Calculated properties

the gas-phase dissociative electron attachment e⁻ + Hf(OMe)3 → Hf(OMe)2 + OCH3⁻ | PBE0-D3(BJ)//ωB97X-D3(BJ) (remark: not checked against measurements) | thermochemical threshold E_th(0 K) 3.47 eV
electron-induced heterolysis H3PO3 → HOPHO⁺ + OH⁻ in the gas phase, parent molecule: phosphonic acid | B2GP-PLYP-D3(BJ)//ωB97X-D3(BJ) (remark: not checked against measurements) | thermochemical threshold E_th(0 K) 11.50 eV
GeH2⁺ (weakly bound cluster of fragments) + NH3 + 2e⁻ product channel of electron collisions with GeH2(NH3) in the gas phase | ωB97M-V//ωB97X-D3(BJ) (remark: not checked against measurements) | thermochemical threshold E_th(0 K) 9.62 eV
dissociative electron capture by gaseous ReO3F to give ReO3 + F⁻ | B2GP-PLYP-D3(BJ)//ωB97X-D3(BJ) (remark: not checked against measurements) | thermochemical threshold E_th(0 K) 2.18 eV